Calculated properties

When *W(CH3)2 + *O → *W(CH2)(CH3) + *OH on W(110) is calculated with optB88-vdW//rev-vdW-DF2 (remark: the same calculation in rev-vdW-DF2 missed its lab check), the activation barrier from reactants adsorbed at infinite separation is 1.39 eV. We ran r2SCAN+rVV10//rev-vdW-DF2 on the reaction Si3H8* + Cl* → SiH3SiH2SiH2* + HCl* on Mo/Si-terminated tetragonal MoSi2(110) (remark: the same calculation in rev-vdW-DF2 missed its lab check; an adsorbate has partly split) and found that its activation barrier from reactants adsorbed at infinite separation is 1.21 eV. We ran r2SCAN+rVV10//rev-vdW-DF2 on the reaction Ni(Cp)* + O* → Ni(cyclo[CCHCHCHCH])* + OH* on Ni(111) (remark: the same calculation in rev-vdW-DF2 missed its lab check) and found that its activation barrier from reactants adsorbed at infinite separation is 1.29 eV. When the step from cyclo[CCCH2CH2CCCH2CH2]* and O* (initial state) to cyclo[CCCH2CH2CCCH2CH]* and OH* (final state) on the Ir(211) facet is calculated with RPBE//rev-vdW-DF2, the activation barrier from reactants adsorbed at infinite separation is 1.76 eV. When the reaction CH3CCCCH2* + O* → CH3CCCCH* + OH* on Mo(110) is calculated with optB88-vdW//rev-vdW-DF2 (remark: the same calculation in rev-vdW-DF2 missed its lab check), the activation barrier from reactants adsorbed at infinite separation is 1.38 eV. We ran rev-vdW-DF2 on AlI* + H* -> Al* + HI* on RhAl(110) (Al/Rh termination) (remark: this method missed its lab check; probably too high; only an estimate, as no saddle converged) and found that its activation barrier from reactants adsorbed at infinite separation is 2.37 eV. When the step from cyclo[C(CH)CCCCHCH]* and O* (initial state) to cyclo[C(C)CCCCHCH]* and OH* (final state) on the Ru(10-15) facet is calculated with r2SCAN+rVV10//rev-vdW-DF2 (remark: the same calculation in rev-vdW-DF2 missed its lab check), the activation barrier from reactants adsorbed at infinite separation is 1.67 eV. When Ti(N(CH3)2)(NH2)(ad) + H(ad) → Ti(NH2)(ad) + HN(CH3)2(ad) (TiN(100) slab, N/Ti termination) is calculated with r2SCAN+rVV10//rev-vdW-DF2 (remark: the same calculation in rev-vdW-DF2 missed its lab check; the saddle is only one stage's, and another may be higher; DFT didn't follow the whole path), the activation barrier from reactants adsorbed at infinite separation is 1.99 eV.